HSE predicts that the V_C^0 defect (site 1 of 2) in NaC2O2 in P2_1/c (40-atom host supercell, chemical potentials taken from the elemental phases) (remark: doubtful: it includes the strain energy of another functional's geometry) has a formation energy of 0.9 eV. r²SCAN gives the Mn_Rh defect in NbRh in P4/mmm (1/16 substitution) (remark: doubtful) a net spin moment of the cell of 2.934 μB. evGW0@r²SCAN gives a sheet of Mo2STe3 in Pmn21 (2 layers) a calculated band gap of 1.3 eV. PBEsol+DMFT predicts that the Ni_Rh defect in Sr3InRhO6 in R-3c (1/4 substitution) has a largest lasting moment of a d shell in the paramagnet of 1.721 μB and a largest instantaneous moment of a d shell of 1.788 μB.